| Crystal | Symmetry | Functional | Result |
|---|---|---|---|
| La(H2PO2)3·H2O | P-1 | r²SCAN+rVV10 | stiffness coefficient c11 69.7 GPa; stiffness coefficient c12 15.0 GPa; stiffness coefficient c13 10.5 GPa; stiffness coefficient c22 42.9 GPa; stiffness coefficient c23 14.6 GPa; stiffness coefficient c33 46.9 GPa |
| scandium aluminum fluoride ScAl2F9 | P-3m1 | r2SCAN meta-GGA | stiffness coefficient c11 199 GPa; stiffness coefficient c12 64.2 GPa; stiffness coefficient c13 96.7 GPa; stiffness coefficient c33 178 GPa; stiffness coefficient c44 101 GPa; stiffness coefficient c14 -44.3 GPa |
| PtGeSeS2 | C2/m | r²SCAN+rVV10 | stiffness coefficient c44 16.6 GPa; stiffness coefficient c55 6.7 GPa; stiffness coefficient c66 6.9 GPa; stiffness coefficient c15 0.8 GPa; stiffness coefficient c25 0.5 GPa; stiffness coefficient c35 1.2 GPa |
| scandium nickel germanide ScNiGe | Pnma | r2SCAN meta-GGA | stiffness coefficient c11 213 GPa; stiffness coefficient c12 63.3 GPa; stiffness coefficient c13 74.8 GPa; stiffness coefficient c22 245 GPa; stiffness coefficient c23 123 GPa; stiffness coefficient c33 229 GPa |